DFT results

When CdHg₅Te₆ in P3m1 (uniaxially strained by +1.6% along [0001]) is calculated with r2SCAN meta-GGA, the volume is 35.7 Å³/atom.
We ran r2SCAN meta-GGA on NaLaSn₂O₆ in R3 (remark: doubtful) and found that its formation enthalpy is -2.34 eV atom⁻¹.
When Ti₂TaWN₄ in I4/mmm is calculated with MACE-MPA-0 (machine-learned potential), the volume is 10.0 Å³/atom.
When TiNb₂Mo in F4̄3m is calculated with DFT (PBEsol), the elastic stiffness constant C44 is 23.59 GPa, the ħω_p (directional average) is 7.674 eV, the direction-averaged ρλ is 4.485 10⁻¹⁶ Ω m², the VRH Poisson's ratio is 0.412, the isotropic aggregate VP is 5.273 km s⁻¹ and the aggregate shear-wave velocity VS is 2.041 km s⁻¹.
We ran r2SCAN meta-GGA on ordered Zn₀.₂₅Hg₀.₇₅Te in Amm2 (remark: without LO-TO splitting) and found that its highest optical phonon frequency at Γ is 158 cm-1.
We ran SevenNet-0 (machine-learned potential) on LaCo₂SbAs in Fmm2 and found that its frequency of the highest optical mode at Γ in the computed cell is 290.6 cm-1 and its formation energy referenced to the I4/mmm phases of LaCo₂As₂ and LaCo₂Sb₂ is -17.11 meV/atom.
When Rb2LaScS4 in P2/m is calculated with optB88-vdW, the volume is 27.4 Å³/atom.
We ran r2SCAN meta-GGA on Bi₂Si₂O₇ in C2/m and found that its a is 7.094 Å, its b is 9.268 Å, its c lattice constant is 4.714 Å, its crystallographic density Dx is 6.377 g cm⁻³, its average distance from each atom to its closest neighbor is 1.750 Å and its conventional unit-cell parameter β is 99.98 deg.